{"compound": "zinc selenite (ZnSeO₃)", "space_group": "Pbca", "system": "at a temperature of 600 K", "method": "r²SCAN", "wavenumber below which modes carry 50% of the heat in a polycrystal with 100 nm grains [cm⁻¹]": 48, "wavenumber below which modes carry 90% of the heat in a polycrystal with 100 nm grains [cm⁻¹]": 137}
{"compound": "BaCrS2", "space_group": "P4/nmm", "system": "at 300 K", "method": "r²SCAN", "wavenumber below which modes carry 50% of the heat in a polycrystal with 100 nm grains [cm⁻¹]": 68, "wavenumber below which modes carry 90% of the heat in a polycrystal with 100 nm grains [cm⁻¹]": 222}
{"compound": "MgCd3Se4", "space_group": "P-43m", "system": "at 300 K", "method": "r2SCAN+rVV10", "wavenumber below which modes carry 50% of the heat in a polycrystal with 100 nm grains [cm⁻¹]": 36, "wavenumber below which modes carry 90% of the heat in a polycrystal with 100 nm grains [cm⁻¹]": 83}
{"compound": "SrZnVF₆", "space_group": "P312", "system": "at a temperature of 300 K", "method": "r2SCAN+U", "wavenumber below which modes carry 50% of the heat in a polycrystal with 100 nm grains [cm⁻¹]": 59, "wavenumber below which modes carry 90% of the heat in a polycrystal with 100 nm grains [cm⁻¹]": 142}
{"compound": "MgNbOsAl", "space_group": "F4̄3m", "system": "at a temperature of 600 K", "method": "r²SCAN", "wavenumber below which modes carry 50% of the heat in a polycrystal with 100 nm grains [cm⁻¹]": 91, "wavenumber below which modes carry 90% of the heat in a polycrystal with 100 nm grains [cm⁻¹]": 208}
{"compound": "FeV₂O₆", "space_group": "C2/m", "system": "at a temperature of 300 K", "method": "r2SCAN+U", "wavenumber below which modes carry 50% of the heat in a polycrystal with 100 nm grains [cm⁻¹]": 111, "wavenumber below which modes carry 90% of the heat in a polycrystal with 100 nm grains [cm⁻¹]": 554}
{"compound": "BaCa₂Sb₂", "space_group": "P3̄m1", "system": "at a temperature of 300 K", "method": "r2SCAN+rVV10", "wavenumber below which modes carry 50% of the heat in a polycrystal with 100 nm grains [cm⁻¹]": 52, "wavenumber below which modes carry 90% of the heat in a polycrystal with 100 nm grains [cm⁻¹]": 81}
{"compound": "Ba₂MnNbO₆", "space_group": "I4/mmm", "system": "at a temperature of 300 K", "method": "r2SCAN+U", "wavenumber below which modes carry 50% of the heat in a polycrystal with 100 nm grains [cm⁻¹]": 117, "wavenumber below which modes carry 90% of the heat in a polycrystal with 100 nm grains [cm⁻¹]": 320}
{"compound": "A7 elemental phosphorus", "space_group": "R3̄m", "system": "at a temperature of 600 K", "method": "r2SCAN+rVV10", "wavenumber below which modes carry 50% of the heat in a polycrystal with 100 nm grains [cm⁻¹]": 153, "wavenumber below which modes carry 90% of the heat in a polycrystal with 100 nm grains [cm⁻¹]": 300}
{"compound": "zinc monoxide (ZnO)", "space_group": "R3m", "system": "at a temperature of 300 K", "method": "r²SCAN", "wavenumber below which modes carry 50% of the heat in a polycrystal with 100 nm grains [cm⁻¹]": 105, "wavenumber below which modes carry 90% of the heat in a polycrystal with 100 nm grains [cm⁻¹]": 199}
{"compound": "MgPdPt₂O₆", "space_group": "Cmmm", "system": "at a temperature of 300 K", "method": "r²SCAN", "wavenumber below which modes carry 50% of the heat in a polycrystal with 100 nm grains [cm⁻¹]": 114, "wavenumber below which modes carry 90% of the heat in a polycrystal with 100 nm grains [cm⁻¹]": 267}
{"compound": "magnesium tetraphosphide (MgP₄)", "space_group": "P2₁/c", "system": "at a temperature of 600 K", "method": "r²SCAN", "wavenumber below which modes carry 50% of the heat in a polycrystal with 100 nm grains [cm⁻¹]": 87, "wavenumber below which modes carry 90% of the heat in a polycrystal with 100 nm grains [cm⁻¹]": 235}
{"compound": "CaFe₃O(PO₄)₃", "space_group": "P2₁/m", "system": "at a temperature of 600 K", "method": "r2SCAN+U", "wavenumber below which modes carry 50% of the heat in a polycrystal with 100 nm grains [cm⁻¹]": 73, "wavenumber below which modes carry 90% of the heat in a polycrystal with 100 nm grains [cm⁻¹]": 297}
{"compound": "RhSbS", "space_group": "Pca2₁", "system": "at a temperature of 600 K", "method": "r²SCAN", "wavenumber below which modes carry 50% of the heat in a polycrystal with 100 nm grains [cm⁻¹]": 78, "wavenumber below which modes carry 90% of the heat in a polycrystal with 100 nm grains [cm⁻¹]": 140}
{"compound": "Ca₃SnTe₄", "space_group": "P4/mmm", "system": "at a temperature of 300 K", "method": "r2SCAN+rVV10", "wavenumber below which modes carry 50% of the heat in a polycrystal with 100 nm grains [cm⁻¹]": 61, "wavenumber below which modes carry 90% of the heat in a polycrystal with 100 nm grains [cm⁻¹]": 100}
{"compound": "Ba₄TiP₄", "space_group": "P4̄3n", "system": "at a temperature of 300 K", "method": "r2SCAN+rVV10", "wavenumber below which modes carry 50% of the heat in a polycrystal with 100 nm grains [cm⁻¹]": 29, "wavenumber below which modes carry 90% of the heat in a polycrystal with 100 nm grains [cm⁻¹]": 56}
{"compound": "collinsite (Ca₂Mg(PO₄)₂·2H₂O)", "system": "at a temperature of 600 K", "method": "r²SCAN", "wavenumber below which modes carry 50% of the heat in a polycrystal with 100 nm grains [cm⁻¹]": 93, "wavenumber below which modes carry 90% of the heat in a polycrystal with 100 nm grains [cm⁻¹]": 302}
{"compound": "AcOBr", "space_group": "P4/nmm", "system": "at 600 K", "method": "r²SCAN", "wavenumber below which modes carry 50% of the heat in a polycrystal with 100 nm grains [cm⁻¹]": 65, "wavenumber below which modes carry 90% of the heat in a polycrystal with 100 nm grains [cm⁻¹]": 329}
{"compound": "Ca₄Se₃S", "space_group": "P2/c", "system": "at a temperature of 300 K", "method": "r2SCAN+rVV10", "wavenumber below which modes carry 50% of the heat in a polycrystal with 100 nm grains [cm⁻¹]": 84, "wavenumber below which modes carry 90% of the heat in a polycrystal with 100 nm grains [cm⁻¹]": 145}
{"compound": "Sr₃CaMn₂O₈", "space_group": "P4mm", "system": "at a temperature of 300 K", "method": "r2SCAN+U", "wavenumber below which modes carry 50% of the heat in a polycrystal with 100 nm grains [cm⁻¹]": 93, "wavenumber below which modes carry 90% of the heat in a polycrystal with 100 nm grains [cm⁻¹]": 408}
{"compound": "CuCoSnS₄", "space_group": "Imma", "system": "at a temperature of 600 K", "method": "r²SCAN", "wavenumber below which modes carry 50% of the heat in a polycrystal with 100 nm grains [cm⁻¹]": 57, "wavenumber below which modes carry 90% of the heat in a polycrystal with 100 nm grains [cm⁻¹]": 171}
{"compound": "AgCd₂InS₄", "space_group": "I4̄2m", "system": "at a temperature of 300 K", "method": "r2SCAN+rVV10", "wavenumber below which modes carry 50% of the heat in a polycrystal with 100 nm grains [cm⁻¹]": 41, "wavenumber below which modes carry 90% of the heat in a polycrystal with 100 nm grains [cm⁻¹]": 104}
{"compound": "NaDyNiWO₆", "space_group": "P2₁", "system": "at a temperature of 300 K", "method": "r2SCAN+U", "wavenumber below which modes carry 50% of the heat in a polycrystal with 100 nm grains [cm⁻¹]": 61, "wavenumber below which modes carry 90% of the heat in a polycrystal with 100 nm grains [cm⁻¹]": 187}
{"compound": "ZnMnGa4Se8", "space_group": "P-4", "system": "at 600 K", "method": "r2SCAN+rVV10", "wavenumber below which modes carry 50% of the heat in a polycrystal with 100 nm grains [cm⁻¹]": 44, "wavenumber below which modes carry 90% of the heat in a polycrystal with 100 nm grains [cm⁻¹]": 85}